formula; symmetry; functional; remark; result
Ti4CuRh; P4/mmm; DFT (r2SCAN); -; "density 6.458 g/cm³; mean distance to the nearest neighbour 2.683 Å; lattice constant a 3.015 Å; lattice constant c 10.12 Å; mean distance from the Cu site to its 8 nearest neighbours 2.695 Å"
AgZn2GaS4; Ama2; MACE-MPA-0 (machine-learned potential); -; "shear modulus (Hill average) 21.20 GPa; Young's modulus (Hill average) 57.08 GPa; highest zone-centre vibration of the computed cell 348.4 cm⁻¹; energy relative to the I-42m order 41.02 meV/atom; Poisson's ratio (Hill average) 0.346; longitudinal speed of sound in a polycrystal 4.603 km/s"
WMoPt2; P4/mmm; RPA@r2SCAN; -; energy of formation -0.26 eV per atom
SrMoF6; Fm-3m; DFT (r2SCAN); doubtful: the run may have ended in a false, metastable or unconverged electronic or spin state; lowest optical phonon at the zone centre (negative if imaginary) -1009 cm⁻¹